Crystal	Space group	System	Functional	Computed band gap [eV]
In₃AlP₂Sb₂	Amm2	-2% uniaxial strain along [100]	PBE0	1.3
Cu₄Ag₃Sn₃	P3m1	on the lattice of Cu4In3Sn3	DFT-PBEsol	0.0
Sn₂MnTe₄	C2/m	spins parallel	SOGGA	0.0
MgZr₂Pt₄Zn	R3̄m	R-3m order with 50% unlike pairs	DFT (r2SCAN)	0.0
Ga₂AlB₂As₅	Cm	+0.5% biaxial strain in the (010) plane	vdW-DF-cx	0.4
AsS₂	C2/m	+2% uniaxial strain along [010], other dimensions held	GW (G0W0@r²SCAN)	1.6
C₁₀H₄Cl₂N₄Te₄	P2₁/c	-	B3PW91	2.0
Ta₂Re₂S₃Te₅	P3m1	-	hybrid DFT (HSE06)	0.0